Calculated properties

zirconium manganese telluride Zr$_{6}$MnTe$_{2}$ [P$\bar{6}$2m]; DFT (PBEsol); density of states within about 0.4 eV of the Fermi level: 0.865 states/eV per atom; spin polarisation near the Fermi level: -8.08 %; largest spin moment on one atom: 1.356 μB
zinc-blende GaN [F$\bar{4}$3m]; DFT (PBE) (remark: doubtful: it includes the strain energy of another functional's geometry); formation energy: -0.57 eV per atom [observed: GaN (P63mc): formation enthalpy = -37.7 kcal/mol (standard heat of formation extracted from N2 equilibrium pressure curve, equilibrium N2 pressure)]
ordered GaTe$_{0.5}$Se$_{0.5}$ [P$\bar{6}$m2]; PBE+D4; formation energy: -0.46 eV per atom
cobalt telluride CoTe$_{2}$ [Pnnm], neutral tellurium vacancy ($\mathrm{V_{Te}}$), 24-atom host supercell, Te-rich regime; DFT (PBE) (remark: doubtful: it includes the strain energy of another functional's geometry); formation energy: 1.03 eV
Ge$_{4}$N$_{4}$OS [Cm], neutral germanium vacancy ($\mathrm{V_{Ge}}$) (4-fold site), 30-atom host supercell; DFT-LDA (remark: doubtful); largest spin moment on one atom: 0.358 μB
GeSi$_{2}$ (001) [C2/m], 4.5 Å slab, dangling bonds saturated with H; MACE-MPA-0 (machine-learned potential); surface energy relative to the bulk and H2 molecules: 0.213 J/m²
ordered Ge$_{0.5}$Si$_{0.5}$O$_{2}$ (100) [P$\bar{4}$2$_{1}$m], film thickness 6.5 Å; DFT (PBE); electron affinity: 5.40 eV
VSiC$_{2}$ [P3m1], neutral silicon vacancy ($\mathrm{Vac_{Si}}$) (site 1 of 2), 32-atom host supercell; DFT (PBEsol) (remark: doubtful: the average over energy may be far from the value at the Fermi level itself, and can even change the other way); density of states within about 0.4 eV of the Fermi level: 0.508 states/eV per atom